Simulation summary

Q: What does HSE give for monoclinic AcCN2F (P2_1/m)?
A: The calculated Eg^dir is 4.93 eV, the calculated energy gap including spin-orbit interaction is 4.66 eV and the calculated minimum direct band gap with spin-orbit coupling is 4.93 eV.

Q: What does r²SCAN shifted to the HSE06 gap give for epsilon-VO5P (Cc)?
A: The n (λ = 589 nm, E at 25° to c) is 2.10, the n (λ = 589 nm, E at 51° to a) is 2.16 and the refractive index n along [010] at λ = 589 nm is 2.17.